Hf2Zn3Ga in Pmm2
functional: hybrid DFT (HSE06)
mean density of states in a window of roughly ±0.4 eV centred on E_F: 0.338 states/eV per atom

Nb5Mo4Al in P4/mmm, No. 123, (110) slab, slab thickness = 4.6 Å
functional: DFT (r2SCAN)
mean density of states in a window of roughly ±0.2 eV centred on E_F: 1.080 states/eV per atom

WMo4S4Se6, atomically thin sheet
functional: DFT (PBEsol)
unit-cell parameter a: 3.218 Å
length of lattice vector b: 27.82 Å
vertical height h between the lowest and highest atoms: 3.505 Å

Zn6S5Se in C2, No. 5, Se_S^0 (site 1 of 3), relative to the pure elements, supercell of 36 atoms
functional: DFT (r2SCAN)
defect formation enthalpy ΔH_f: 0.34 eV

ScHfN2 in R-3m, (11-20) surface, 7.9 Å film
functional: PET-OMat-S (machine-learned potential)
surface energy γ: 2.55 J m⁻²

Ta2MoO6 in P4_2/mnm, No. 136
functional: SCAN+rVV10
remark: doubtful: it includes the strain energy of another functional's geometry
ΔE_f: -2.65 eV/atom

SrMg2PtIn in I4mm, No. 107, In_Pt^0, relative to the pure elements, supercell of 25 atoms
functional: hybrid DFT (HSE06)
remark: doubtful: it includes the strain energy of another functional's geometry
defect formation enthalpy ΔH_f: 1.55 eV

W3Se4STe in P1
functional: DFT (LDA)
remark: doubtful: it includes the strain energy of another functional's geometry
E_mix (ref. W3S5Te and W3Se5Te, both Cm): 2.335 meV/atom

Hf3V3Nb2Co4 in I4/mmm, No. 139
functional: hybrid DFT (HSE06)
calculated band gap: 0.00 eV

LiAlP2S6 in C2/c, No. 15, atomically thin sheet, 1 layer thick
functional: rev-vdW-DF2
ionisation energy: 6.67 eV

Li2CuAgO4 in Pmm2, No. 25
functional: OFR2
remark: doubtful: the cell and its end members may not have kept one structure
E_mix (ref. Cu3AgO4 and Li3AgO4, both Pmmm): -51.25 meV/atom

Pb3SnS4 in P-1, neutral Pb-on-Sn antisite, 32-atom cell
functional: TPSSh
calculated width of the largest electronic gap close to E_F: 0.621 eV
calculated energy gap between occupied and unoccupied states: 0.621 eV

Zr5Sn3Si in P63/mcm, As substituting for Sn, 1 in 12
functional: DFT (r2SCAN)
unit-cell parameter a: 8.643 Å
c-axis lattice parameter: 5.855 Å
doped-site bond distance d_avg, averaged over the 13 nearest neighbours: 3.171 Å
per-atom volume change ΔV/V_0: -1.122 %

Sr2GeAsSb in P-1, No. 2
functional: DFT (PBEsol)
remark: doubtful: it relaxed to a cell whose proportions differ from the given one's by over 8%
mean density of states in a window of roughly ±0.2 eV centred on E_F: 0.158 states/eV per atom
Hill shear modulus: 6.84 GPa
Young's modulus (Voigt–Reuss–Hill average): 19.00 GPa
Poisson's ratio from the Hill-averaged bulk and shear moduli: 0.390
polycrystalline longitudinal sound velocity: 2.804 km s⁻¹
S-wave velocity of the polycrystalline material: 1.193 km s⁻¹

Pd6Cu2Ge in C2/m, No. 12
functional: PET-OMat-S (machine-learned potential)
Hill shear modulus: 42.11 GPa
Young's modulus (Voigt–Reuss–Hill average): 115.4 GPa
Poisson's ratio from the Hill-averaged bulk and shear moduli: 0.371
polycrystalline longitudinal sound velocity: 4.391 km s⁻¹
S-wave velocity of the polycrystalline material: 1.991 km s⁻¹
elastic Debye temperature θ_D: 273.7 K

Be2Zn4SSe5 in P3m1, No. 156, Be_Zn^0 (site 1 of 4), periodic cell with 48 atoms
functional: RS-DDH
calculated width of the largest electronic gap close to E_F: 3.095 eV
calculated energy gap between occupied and unoccupied states: 3.095 eV

Ta2NbSbO10 in Cm
functional: PBE0
calculated width of the largest electronic gap close to E_F: 4.407 eV
calculated energy gap between occupied and unoccupied states: 4.407 eV

LaGaAl3 in I4mm, No. 107, (100) slab, slab thickness = 8.5 Å
functional: WC
mean density of states in a window of roughly ±0.2 eV centred on E_F: 0.479 states/eV per atom

BiSbSeTe2 in R3m, No. 160, atomically thin sheet, 3L
functional: PBEsol+D3(BJ)
calculated band gap: 0.41 eV

In8PAs7 in Cm, No. 8, Sn_In (site 5 of 8), 1-in-16 replacement
functional: hybrid DFT (HSE06)
calculated width of the largest electronic gap close to E_F: 0.257 eV
calculated energy gap between occupied and unoccupied states: 0.000 eV

Pt2Cu5Ge in Pbam, No. 55, Pd_Pt, 1-in-8 replacement
functional: MS-PBEl
remark: doubtful: it includes the strain energy of another functional's geometry
substitutional energy: 0.07 eV

Pd3Te4 in C2/m
functional: DFT (r2SCAN)
average volume per atom: 23.6 Å³/atom

TiPdNi4 in F-43m, No. 216
functional: DFT (r2SCAN)
mean density of states in a window of roughly ±0.4 eV centred on E_F: 1.009 states/eV per atom

Ag2Ga2S3Te in C2, No. 5
functional: DFT (r2SCAN)
unit-cell parameter a: 12.12 Å
length of lattice vector b: 5.799 Å
c-axis lattice parameter: 6.047 Å